Computed values

Crystal & Symmetry & Method & Remark & Result \\
\hline
tetragonal Mg$_2$MnF$_6$ & P4$_2$/mnm & r2SCAN+U & - & μ_0M_s 0.56 T \\
monoclinic La$_4$Ir$_3$ & C2/m & DFT-r2SCAN & metallic, and in good metals electrons carry most of the heat & ratio of bulk modulus to shear modulus 3.23; compressional wave velocity 3.09 km/s; transverse acoustic velocity 1.45 km/s; average elastic wave velocity v$_m$ 1.63 km/s; θ$_{Debye}$ 158 K; minimum lattice thermal conductivity 0.35 W/mK \\
monoclinic K$_2$SrPuO$_4$ & P2/m & DFT-r2SCAN & - & electron mass 10° off the a-axis 2.4 m₀; electron mass parallel to the b-axis 6.0 m₀; electron effective mass m$_e$* at 10° from the (001) normal 11 m₀ \\
Hf2N & R-3m & DFT-r2SCAN & - & (ρλ)_max (worst transport axis) 24.4 ×10⁻¹⁶ Ω m² \\
hexagonal Nb$_6$FeAl$_2$ & P$\bar{6}$2m & DFT-r2SCAN & - & Nb–Fe nearest-neighbor distance 2.48 Å; Nb–Al nearest-neighbor distance 2.75 Å \\
orthorhombic Y$_3$NiB$_7$ & Cmcm & DFT-r2SCAN & - & (ρλ)_max (worst transport axis) 43.6 ×10⁻¹⁶ Ω m² \\
LaPdGa6 & P4/mmm & DFT-r2SCAN & - & bare conduction-electron plasma energy E$_p$ 4.75 eV; minimum unscreened plasma energy over polarizations 3.49 eV; lowest plasmon energy 13.89 eV; solar absorptance of an opaque sample 37 %; luminous transmittance of a 10 nm thick film 20 %; spectral width of the indefinite-permittivity range 0.00 eV \\
tetragonal Zr$_2$RuPd & P4/mmm & DFT-r2SCAN & - & volume-specific absorption cross-section σ$_{abs}$/V of a small sphere in H₂O (400–700 nm) 16 μm²/μm³; volume-specific absorption cross-section σ$_{abs}$/V of a small sphere in H₂O (700–1350 nm) 6.0 μm²/μm³ \\
triclinic PbOsF$_7$ & P$\bar{1}$ & DFT-HSE06 & - & computed energy band gap 3.53 eV \\
monoclinic Ag$_2$NiRhO$_4$ & P2/m & r2SCAN+U & - & magnetic moment on the nickel atom 1.55 μ_B; magnetic moment on the rhodium atom -0.34 μ_B \\
hexagonal Nb$_2$Co$_3$Ga & P6$_3$/mmc & DFT-r2SCAN & - & normalized volume derivative of the magnetic moment, (V/M)(dM/dV) 0.93; modulus of hydrostatic compression 187 GPa \\
orthorhombic MgNiRhO$_4$ & Imma & r2SCAN+U & - & bulk modulus K 169 GPa \\